With r2SCAN+U+rVV10, we obtain for K3NaFeCl6 (space group C2/m) an electron effective mass along a of 12 mₑ and an effective electron mass in the b direction of 39 mₑ. With r2SCAN+U+rVV10, we obtain for VTl2IBr5 (space group Imm2) an electron effective mass along a of 0.92 mₑ and an effective electron mass in the b direction of 1.9 mₑ. With r2SCAN+rVV10, we obtain for EuCd2I6 (space group R-3m) a mn* parallel to the (001) plane of 0.53 mₑ and a c-axis electron effective mass of 1.8 mₑ. Calculations on MnBa2As2 (space group Ibam) with r2SCAN+rVV10 yield a c-axis electron effective mass of 0.24 mₑ, an effective electron mass in the b direction of 0.81 mₑ and an electron effective mass along a of 0.86 mₑ. Calculations on Pd2CuBaF8 (space group P-1) with DFT-r2SCAN yield an effective electron mass in the b direction of 26 mₑ. With r2SCAN+rVV10, we obtain for Cs2PS5 (space group P-1) an effective electron mass at 3° to the a direction of 1.7 mₑ and an electron effective mass at 3° from the normal to the ac plane of 13 mₑ. With DFT-r2SCAN, we obtain for AgBO2 (space group I-42d) a mn* parallel to the (001) plane of 0.46 mₑ and a c-axis electron effective mass of 0.56 mₑ. With DFT-r2SCAN, we obtain for LuGaO3 (space group P63/mmc) a mn* parallel to the (001) plane of 0.34 mₑ and a c-axis electron effective mass of 0.37 mₑ. With r2SCAN+rVV10, we obtain for MgCa2Sb2 (space group Cmc2_1) an electron effective mass along a of 0.14 mₑ, a c-axis electron effective mass of 0.81 mₑ and an effective electron mass in the b direction of 0.89 mₑ. With DFT-r2SCAN, we obtain for CsLiCdO2 (space group C2/m) an effective electron mass in the b direction of 0.31 mₑ, an effective mass of conduction electrons along a direction inclined 13° to the reciprocal lattice vector a* of 0.34 mₑ and an electron effective mass at 13° from the c axis of 0.52 mₑ. Calculations on Tl2SeBr6 (space group I4/m) with r2SCAN+rVV10 yield a mn* parallel to the (001) plane of 0.47 mₑ and a c-axis electron effective mass of 0.42 mₑ. Calculations on HfRb2I5Br (space group I4mm) with r2SCAN+rVV10 yield a mn* parallel to the (001) plane of 0.76 mₑ. Calculations on KAgYCl5 (space group C2/c) with r2SCAN+rVV10 yield an electron m* at 7° relative to [101] of 0.54 mₑ, an effective electron mass in the b direction of 0.71 mₑ and an electron m* at 15° relative to [10−1] of 1.1 mₑ. With DFT-r2SCAN, we obtain for HgK3F7 (space group Cm) an effective electron mass in the b direction of 23 mₑ and an effective electron mass at 5° to the a direction of 31 mₑ. Calculations on Ca3Rb4Cl10 (space group I4/mmm) with r2SCAN+rVV10 yield a mn* parallel to the (001) plane of 0.45 mₑ and a c-axis electron effective mass of 0.52 mₑ. With r2SCAN+U, we obtain for RhGaCoO4 (space group P4_122) a mn* parallel to the (001) plane of 0.57 mₑ and a c-axis electron effective mass of 3.9 mₑ.